{"compound": "BaCuSe2(100) slab", "space_group": "P4/nmm", "system": "9.1 Å thick film", "method": "r2SCAN", "remark": "doubtful", "electronic density of states near the Fermi level (within about 0.2 eV) [states/eV per atom]": 0.466}
{"compound": "Pd8Zn2Sb", "space_group": "C2/m", "method": "r²SCAN+SOC", "remark": "doubtful: it includes the strain energy of another functional's geometry", "enthalpy of formation [eV per atom]": -0.40}
{"compound": "ordered Si0.5Ge0.5C", "space_group": "Cm", "method": "HSE06", "volumetric mass density [g/cc]": 4.689, "mean nearest-neighbour distance [angstrom]": 1.904, "a [angstrom]": 21.32, "b-axis length [angstrom]": 3.146, "c-axis length [angstrom]": 5.448, "lattice parameter β (conventional cell) [degrees]": 104.8}
{"compound": "InGa3AsSb3", "space_group": "Cm", "method": "r2SCAN", "a [angstrom]": 7.479, "b-axis length [angstrom]": 4.319, "c-axis length [angstrom]": 14.30, "volumetric mass density [g/cc]": 5.494, "mean nearest-neighbour distance [angstrom]": 2.612, "mean In–neighbor distance (4 nearest neighbors) [angstrom]": 2.765}
{"compound": "Pd4Au3Sn", "space_group": "I4/mmm", "system": "(100) surface, 8.4 Å film", "method": "PBEsol", "remark": "doubtful", "electronic density of states near the Fermi level (within about 0.2 eV) [states/eV per atom]": 0.373}
{"compound": "Mg2ZnN2(110) slab", "space_group": "I4/mmm", "system": "13.3 Å thick film", "method": "r²SCAN+D3(BJ)-ATM", "electron affinity χ [eV]": 3.30}
{"compound": "Se", "space_group": "P3121", "method": "HSE06+D3(BJ)", "calculated largest energy gap near the Fermi level [eV]": 1.153, "calculated energy gap between occupied and unoccupied states [eV]": 1.153, "experimental value": "band gap 1.77 eV (hexagonal)"}
{"compound": "Ca4LaSe5", "system": "(001) film, about 15 Å thick ({100} on the underlying cubic axes), with Zn for the outermost Ca", "method": "HSE06", "calculated E_g [eV]": 0.00}
{"compound": "ordered Cd0.875Hg0.125S0.875Se0.125", "space_group": "R3m", "system": "neutral vacant sulfur site (Va_S) (site 3 of 7), pure-element reservoirs, 48-atom supercell", "method": "LDA", "remark": "doubtful: it includes the strain energy of another functional's geometry", "E_form [eV]": 3.13}
{"compound": "Co10NiCu", "space_group": "P3m1", "method": "optB88-vdW", "electronic density of states near the Fermi level (within about 0.4 eV) [states/eV per atom]": 1.019, "spin polarization P close to the Fermi level [%]": -44.82, "highest spin magnetic moment among all atomic sites [Bohr magnetons]": 1.571}
{"compound": "BaSrPtO3", "space_group": "C2/m", "method": "r2SCAN", "hole conductivity effective mass (directional harmonic mean) [m_e]": 1.674}
{"compound": "VW2Ge3Si3", "space_group": "I4mm", "method": "WC", "electronic density of states near the Fermi level (within about 0.2 eV) [states/eV per atom]": 0.301}
{"compound": "Cs2MgCl4", "space_group": "I4/mmm", "system": "(100) surface, 5.1 Å film", "method": "N12-SX", "remark": "doubtful: it includes the strain energy of another functional's geometry", "surface energy [J/m²]": 0.15}
{"compound": "ordered Sn0.25Si0.25Ge0.5", "space_group": "P3m1", "system": "substitutional gallium on the silicon site (Ga_Si) (next to 1 Ge and 3 Si), sublattice concentration 1/8", "method": "PBEsol", "remark": "doubtful", "electronic density of states near the Fermi level (within about 0.4 eV) [states/eV per atom]": 0.148}
{"compound": "weberite (Na2MgAlF7)", "system": "neutral vacant fluorine site (Va_F) (next to 1 Al), supercell of 44 atoms", "method": "PBE0", "calculated largest energy gap near the Fermi level [eV]": 6.458, "calculated energy gap between occupied and unoccupied states [eV]": 2.317, "net spin magnetization integrated over the cell [Bohr magnetons]": 1, "highest spin magnetic moment among all atomic sites [Bohr magnetons]": 0.096}
{"compound": "Zr2NiSi3", "space_group": "Fmmm", "system": "neutral nickel on the silicon site (Ni_Si) (site 2 of 2), pure-element reservoirs, 24-atom supercell", "method": "HSE06", "remark": "doubtful: it includes the strain energy of another functional's geometry", "E_form [eV]": 0.52}
{"compound": "ScSi2", "space_group": "C2/c", "system": "substitutional hafnium on the scandium site (Hf_Sc), sublattice concentration 1/16", "method": "r2SCAN", "a [angstrom]": 5.216, "b-axis length [angstrom]": 5.218, "c-axis length [angstrom]": 15.07, "average of the 10 shortest interatomic distances from the doping site [angstrom]": 2.808, "per-atom volume change ΔV/V_0 [%]": -0.432}
{"compound": "MoSn3S4Te4", "space_group": "Cm", "method": "PBEsol", "electronic density of states near the Fermi level (within about 0.4 eV) [states/eV per atom]": 0.493}
{"compound": "Rh2B(001) slab", "space_group": "Pnnm", "system": "7.9 Å thick film", "method": "HSE06", "calculated E_g [eV]": 0.00}
{"compound": "Al6C3N2", "space_group": "R-3m", "method": "HSE06", "calculated energy gap between occupied and unoccupied states [eV]": 0.432}
{"compound": "ScFe12", "space_group": "Immm", "method": "vdW-DF2", "electronic density of states near the Fermi level (within about 0.4 eV) [states/eV per atom]": 1.334, "spin polarization P close to the Fermi level [%]": 4.69, "highest spin magnetic moment among all atomic sites [Bohr magnetons]": 2.411}
{"compound": "ZnTiO3", "space_group": "Cmc21", "system": "(010) surface, 13.7 Å film", "method": "HISS", "calculated smallest direct gap [eV]": 4.756, "experimental value": "bulk ZnTiO3 (R-3): band gap 3.1 eV"}
{"compound": "ordered Zr0.5Ti0.5Se1.5Te0.5", "space_group": "Pm", "system": "substitutional antimony on the tellurium site (Sb_Te) (next to 2 Ti and 1 Zr), sublattice concentration 1/4", "method": "LDA", "remark": "doubtful: it includes the strain energy of another functional's geometry", "energy of substitution [eV]": 1.04}
{"compound": "ordered Ru2PdNiSi3.5Ge0.5", "space_group": "Cm", "method": "HSE06", "calculated E_g [eV]": 0.00}